Computed values

When Ti2CoIrGe2 in Pmc21 is calculated with DFT-LDA, the cell volume per atom is 14 A^3/atom. When MoPd in #51 ((100) biaxial strain, ε = +4.5%) is calculated with PET-OMAD-S (machine-learned potential), the cell volume per atom is 16 A^3/atom.